Simulation summary

When Zr on the Hf site (ZrHf) (10-fold site) in a sheet of Hf2Te3S3 (in-plane strain ε_xx = ε_yy = +1%, 25% Zr) is calculated with PBEsol, the work function is 4.77 eV.

When the RhPtO4 (010) surface (No. 65) (9.6 Å slab) is calculated with WC, the work function is 6.70 eV.

We ran PBEsol on the θ-TaN (11-20) surface (No. 187) (8.8 Å slab) and found that its work function is 4.49 eV. In the lab, TaN (phase not stated) shows a work function of 4.3 eV (film, approximate, gate metal).

When a neutral Sb-on-Te antisite (next to 1 Bi and 2 Sb) in a sheet of BiSbSTe2 (20-atom cell) is calculated with SCAN, the work function is 5.33 eV.

We ran r2SCAN+SOC on the VW3 (010) surface (No. 65) (6.7 Å slab) and found that its work function is 4.95 eV.

When the RuNiSi2 (001) surface (No. 4) (9.1 Å slab) is calculated with PBEsol, the work function is 4.45 eV.

We ran PBEsol+D3(BJ) on the (001) surface of CdSe (Fm-3m) (8.6 Å film) and found that its work function is 5.18 eV.

When a (111) film of Cu (about 10 Å thick, with Ni for the outermost Cu) is calculated with PBE, the work function is 4.83 eV.

When the CoAl4 (001) surface (No. 87) (7.5 Å slab) is calculated with LDA, the work function is 4.27 eV.

We ran PBE on the B2 CoAl (110) surface (12.1 Å slab) and found that its work function is 4.85 eV.

We ran PBEsol on the ZrGeSi (001) surface (No. 15) (11.3 Å slab) and found that its work function is 3.59 eV.

We ran r²SCAN on the SrCaSi (010) surface (No. 62) (4.9 Å slab) and found that its work function is 2.03 eV.

When the (110) surface of PbBi (P4/mmm) (10.0 Å film) is calculated with r2SCAN+SOC, the work function is 3.78 eV.

When the (110) surface of Hf3TiC2N2 (P4mm) (11.4 Å film) is calculated with PBE, the work function is 3.01 eV.

When the (010) surface of orthorhombic NiGe (Pnma) (5.2 Å film) is calculated with PBEsol, the work function is 4.57 eV.

When the NiCoO2 (11-20) surface (No. 166) (8.3 Å slab) is calculated with r²SCAN, the work function is 4.50 eV.

When the Hf3Co2Ge3 (001) surface (No. 63) (13.2 Å slab) is calculated with PBE, the work function is 4.44 eV.

When the Ru2NiCu (11-20) surface (No. 166) (6.5 Å slab) is calculated with PBE, the work function is 4.24 eV.

When a freestanding sheet of GeBi2Se4 (No. 160) (thickness of 2 layers) is calculated with HSE03 (remark: doubtful: the k-mesh, or the interpolation on it, may be too coarse), the work function is 4.69 eV.

When a freestanding sheet of NbSSe (No. 160) (thickness of 3 layers) is calculated with LDA (remark: doubtful), the work function is 5.90 eV.

We ran PBE on the Zr2NbN3 (10-10) surface (No. 164) (11.1 Å slab) and found that its work function is 3.77 eV.

We ran r2SCAN+D3(BJ) on the C54 TiSi2 (001) surface (No. 70) (10.6 Å slab) and found that its work function is 3.70 eV. Experimentally, TiSi2 (Fddd) has a work function of 4 eV (approximate mid-value of reported values).

We ran PBEsol on a (110) film of Pt2CdZn (about 8 Å thick, with Ag for the outermost Cd) and found that its work function is 4.97 eV.

We ran PBEsol on the Sr4Bi2O (100) surface (No. 139) (12.6 Å slab) and found that its work function is 2.24 eV.